Calculated properties

Formula; Space group; Case; Functional; Mean atomic volume [Å^3/atom]
NbRuIrCu; Pmmm; +1.2% biaxial strain in the (001) plane; DFT-r2SCAN; 14.4